Calculated properties

HSE06 (partly with r2SCAN force constants) + T-matrix and Boltzmann transport predicts that aluminum at an interstitial site in germanium-I (q = +1, defect density 1×10²⁰ cm⁻³, RTA at 300 K, without phonon-carrier scattering) (remark: the same calculation in r2SCAN missed its lab check on dopants that give free carriers; from a small supercell, whose images affect the defect strongly) has a frequency up to which the spectral thermal conductivity integrates to 50% of κ$_{lat}$ of 1.1 THz and a phonon mean-free-path threshold below which 50% of heat conduction occurs of 1000 nm.
PBEsol (partly with r2SCAN force constants) + T-matrix and Boltzmann transport predicts that a boron atom occupying a gallium lattice site in 3C-gallium(III) phosphide (BTE-RTA at 300 K, neutral defect density of 1e20 cm^-3) (remark: the same calculation in r2SCAN missed its lab check) has a frequency up to which the spectral thermal conductivity integrates to 50% of κ$_{lat}$ of 1.7 THz and a phonon mean-free-path threshold below which 50% of heat conduction occurs of 600 nm.
r2SCAN + T-matrix and Boltzmann transport gives a boron atom occupying a gallium lattice site in rhombohedral ZnInGaO$_4$ (IGZO) (R3m, #160) (ordered structure, charge state +2, off-center B, free-carrier scattering neglected, defect concentration 1 × 10²⁰ cm⁻³, 300 K, RTA) (remark: this method missed its lab check on dopants that give free carriers; the defect's scattering is probably a little low; the real, disordered material conducts heat much less well) a frequency up to which the spectral thermal conductivity integrates to 50% of κ$_{lat}$ of 1.3 THz and a phonon mean-free-path threshold below which 50% of heat conduction occurs of 220 nm.
PBEsol (partly with r2SCAN force constants) + T-matrix and Boltzmann transport predicts that C on Al's site in wurtzite AlN (P63mc) (neutral, 1 unpaired electron, C relaxed off the site, 1e20 defects/cm³, 300 K, relaxation-time approximation) (remark: the same calculation in r2SCAN missed its lab check; leaves out scattering by the defect's spin or reorientation) has a frequency up to which the spectral thermal conductivity integrates to 50% of κ$_{lat}$ of 3.5 THz and a phonon mean-free-path threshold below which 50% of heat conduction occurs of 480 nm.
PBEsol (partly with r2SCAN force constants) + T-matrix and Boltzmann transport predicts that Zn on Al's site in AlSb (F-43m) (charge -1, no free-carrier scattering, 1e20 defects/cm³, 300 K, relaxation-time approximation) (remark: the same calculation in r2SCAN missed its lab check on dopants that give free carriers; the defect's scattering is probably a little low) has a frequency up to which the spectral thermal conductivity integrates to 50% of κ$_{lat}$ of 1.1 THz and a phonon mean-free-path threshold below which 50% of heat conduction occurs of 500 nm.
PBEsol (partly with r2SCAN force constants) + T-matrix and Boltzmann transport predicts that interstitial Cu in zinc-blende InP (F-43m) (charge +1, no free-carrier scattering, 1e20 defects/cm³, 300 K, relaxation-time approximation) (remark: the same calculation in r2SCAN missed its lab check on dopants that give free carriers; the defect's scattering is probably a little low; rough, as an atom is too loosely held to be harmonic) has a frequency up to which the spectral thermal conductivity integrates to 50% of κ$_{lat}$ of 1.2 THz and a phonon mean-free-path threshold below which 50% of heat conduction occurs of 260 nm.
PBEsol (partly with r2SCAN force constants) + T-matrix and Boltzmann transport predicts that Be on Al's site in alpha-Al2O3 (R-3c) (charge +3, Be relaxed off the site, no free-carrier scattering, 1e20 defects/cm³, 300 K, relaxation-time approximation) (remark: the same calculation in r2SCAN missed its lab check on dopants that give free carriers; the defect's scattering is probably a little low) has a frequency up to which the spectral thermal conductivity integrates to 50% of κ$_{lat}$ of 3.8 THz and a phonon mean-free-path threshold below which 50% of heat conduction occurs of 50 nm.
r2SCAN + T-matrix and Boltzmann transport predicts that a molybdenum atom occupying a carbon lattice site in 4H-carborundum (4H polytype, hexagonal C site, charge state +2, Mo relaxed off-center, resembling a vacancy-interstitial pair, free-carrier scattering neglected, defect concentration 1×10²⁰ cm⁻³, RTA at 300 K) (remark: this method missed its lab check on dopants that give free carriers; the defect's scattering is probably a little low) has a frequency up to which the spectral thermal conductivity integrates to 50% of κ$_{lat}$ of 2.1 THz and a phonon mean-free-path threshold below which 50% of heat conduction occurs of 2100 nm.
HSE06 (partly with r2SCAN force constants) + T-matrix and Boltzmann transport gives an antimony atom occupying a boron lattice site in cubic boron monoarsenide (BTE-RTA at 300 K, neutral defect density of 1e20 cm^-3) (remark: the same calculation in r2SCAN missed its lab check; rough, as its electronic state depends on the k-points; rough, as an atom is too loosely held to be harmonic; the force constants are rough) a frequency up to which the spectral thermal conductivity integrates to 50% of κ$_{lat}$ of 4.7 THz and a phonon mean-free-path threshold below which 50% of heat conduction occurs of 95 nm.
PBEsol (partly with r2SCAN force constants) + T-matrix and Boltzmann transport gives a molybdenum atom occupying a gallium lattice site in zinc-blende gallium(III) arsenide (F$\bar{4}$3m, #216) (300 K, defect conc. 1E20/cm3, q = +1, 2 unpaired e⁻, relaxation-time approx., excl. free-carrier scattering) (remark: the same calculation in r2SCAN missed its lab check on dopants that give free carriers; the defect's scattering is probably a little low; leaves out scattering by the defect's spin or reorientation; from a small supercell, whose images affect the defect strongly) a frequency up to which the spectral thermal conductivity integrates to 50% of κ$_{lat}$ of 1.4 THz and a phonon mean-free-path threshold below which 50% of heat conduction occurs of 220 nm.
PBEsol (partly with r2SCAN force constants) + T-matrix and Boltzmann transport predicts that Ga on In's site in wurtzite InN (P63mc) (neutral, 1e20 defects/cm³, 300 K, relaxation-time approximation) (remark: the same calculation in r2SCAN missed its lab check; the host's gap nearly or wholly closes in this functional) has a frequency up to which the spectral thermal conductivity integrates to 50% of κ$_{lat}$ of 1.8 THz and a phonon mean-free-path threshold below which 50% of heat conduction occurs of 360 nm.
PBEsol (partly with r2SCAN force constants) + T-matrix and Boltzmann transport gives gadolinium on a lattice site in diamond (carbon) (q = -1, defect density 1×10²⁰ cm⁻³, RTA at 300 K, without phonon-carrier scattering) (remark: the same calculation in r2SCAN missed its lab check on dopants that give free carriers; from a small supercell, whose images affect the defect strongly) a frequency up to which the spectral thermal conductivity integrates to 50% of κ$_{lat}$ of 13 THz and a phonon mean-free-path threshold below which 50% of heat conduction occurs of 100 nm.
r2SCAN + T-matrix and Boltzmann transport gives fluorine at an interstitial site in wurtzite beryllia (q = -1, defect density 1×10²⁰ cm⁻³, RTA at 300 K, without phonon-carrier scattering) (remark: this method missed its lab check on dopants that give free carriers; the defect's scattering is probably a little low) a frequency up to which the spectral thermal conductivity integrates to 50% of κ$_{lat}$ of 6.7 THz and a phonon mean-free-path threshold below which 50% of heat conduction occurs of 50 nm.
HSE06 (partly with r2SCAN force constants) + T-matrix and Boltzmann transport predicts that nitrogen vacancies in wurtzite gallium(III) nitride (q = +1, defect density 1×10²⁰ cm⁻³, RTA at 300 K, without phonon-carrier scattering) (remark: the same calculation in r2SCAN missed its lab check on dopants that give free carriers; the defect's scattering is probably a little low; a lower structure may have been missed; this charge state may not be the stable one) has a frequency up to which the spectral thermal conductivity integrates to 50% of κ$_{lat}$ of 1.7 THz and a phonon mean-free-path threshold below which 50% of heat conduction occurs of 1100 nm.
PBEsol (partly with r2SCAN force constants) + T-matrix and Boltzmann transport predicts that Sn on Hf's site in monoclinic HfO2 (P21/c) (charge -2, no free-carrier scattering, 1e20 defects/cm³, 300 K, relaxation-time approximation) (remark: the same calculation in r2SCAN missed its lab check on dopants that give free carriers; the defect's scattering is probably a little low; the host's anharmonic force constants fit less well than usual) has a frequency up to which the spectral thermal conductivity integrates to 50% of κ$_{lat}$ of 2.1 THz and a phonon mean-free-path threshold below which 50% of heat conduction occurs of 38 nm.
HSE06 (partly with r2SCAN force constants) + T-matrix and Boltzmann transport predicts that a titanium atom occupying an aluminum lattice site in zinc-blende aluminium phosphide (q = +1, defect density 1×10²⁰ cm⁻³, RTA at 300 K, without phonon-carrier scattering) (remark: the same calculation in r2SCAN missed its lab check on dopants that give free carriers; the defect's scattering is probably a little low) has a frequency up to which the spectral thermal conductivity integrates to 50% of κ$_{lat}$ of 2.4 THz and a phonon mean-free-path threshold below which 50% of heat conduction occurs of 240 nm.
PBEsol (partly with r2SCAN force constants) + T-matrix and Boltzmann transport gives zinc at an interstitial site in zinc-blende Ge$_{0.5}$Si$_{0.5}$ (RTA, T = 300 K, defect concentration 1×10²⁰ cm⁻³, charge state 0, ordered model) (remark: the same calculation in r2SCAN missed its lab check; from a small supercell, whose images affect the defect strongly; the real, disordered material conducts heat much less well) a frequency up to which the spectral thermal conductivity integrates to 50% of κ$_{lat}$ of 1.3 THz and a phonon mean-free-path threshold below which 50% of heat conduction occurs of 860 nm.
r2SCAN + T-matrix and Boltzmann transport gives a titanium atom occupying a boron lattice site in cubic BN (boron nitride) (F$\bar{4}$3m, #216) (q = +1, defect density 1×10²⁰ cm⁻³, RTA at 300 K, without phonon-carrier scattering) (remark: this method missed its lab check on dopants that give free carriers; the defect's scattering is probably a little low) a frequency up to which the spectral thermal conductivity integrates to 50% of κ$_{lat}$ of 11 THz and a phonon mean-free-path threshold below which 50% of heat conduction occurs of 89 nm.
PBEsol (partly with r2SCAN force constants) + T-matrix and Boltzmann transport gives a tin atom occupying a zinc lattice site in sphalerite zinc(II) selenide (q = +2, defect density 1×10²⁰ cm⁻³, RTA at 300 K, without phonon-carrier scattering) (remark: the same calculation in r2SCAN missed its lab check on dopants that give free carriers; the defect's scattering is probably a little low; the change in the bonds probably reaches beyond the atoms calculated) a frequency up to which the spectral thermal conductivity integrates to 50% of κ$_{lat}$ of 1.1 THz and a phonon mean-free-path threshold below which 50% of heat conduction occurs of 190 nm.
HSE06 (partly with r2SCAN force constants) + T-matrix and Boltzmann transport gives Ti on Ga's site in α-Ga2O3 (R-3c) (charge +1, no free-carrier scattering, 1e20 defects/cm³, 300 K, relaxation-time approximation) (remark: the same calculation in r2SCAN missed its lab check on dopants that give free carriers; the defect's scattering is probably a little low) a frequency up to which the spectral thermal conductivity integrates to 50% of κ$_{lat}$ of 2.6 THz and a phonon mean-free-path threshold below which 50% of heat conduction occurs of 60 nm.
r2SCAN + T-matrix and Boltzmann transport gives iodine on a lattice site in diamond cubic elemental silicon (Fd$\bar{3}$m, #227) (q = +1, defect density 1×10²⁰ cm⁻³, RTA at 300 K, without phonon-carrier scattering) (remark: this method missed its lab check on dopants that give free carriers; rough, as its electronic state depends on the k-points) a frequency up to which the spectral thermal conductivity integrates to 50% of κ$_{lat}$ of 1.5 THz and a phonon mean-free-path threshold below which 50% of heat conduction occurs of 230 nm.
HSE06 (partly with r2SCAN force constants) + T-matrix and Boltzmann transport gives a potassium atom occupying an indium lattice site in bixbyite indium sesquioxide (In(S$_6$) site, q = -2, without phonon-carrier scattering, n$_{def}$ = 1e20 cm⁻³, T = 300 K, RTA) (remark: the same calculation in r2SCAN missed its lab check on dopants that give free carriers; the defect's scattering is probably a little low) a frequency up to which the spectral thermal conductivity integrates to 50% of κ$_{lat}$ of 1.4 THz and a phonon mean-free-path threshold below which 50% of heat conduction occurs of 120 nm.
r2SCAN + T-matrix and Boltzmann transport predicts that a boron atom occupying a magnesium lattice site in cubic MgO (magnesia) (Fm$\bar{3}$m, #225) (charge state +1, off-center B, free-carrier scattering neglected, defect concentration 1×10²⁰ cm⁻³, 300 K, RTA) (remark: this method missed its lab check on dopants that give free carriers; the defect's scattering is probably a little low) has a frequency up to which the spectral thermal conductivity integrates to 50% of κ$_{lat}$ of 5.3 THz and a phonon mean-free-path threshold below which 50% of heat conduction occurs of 36 nm.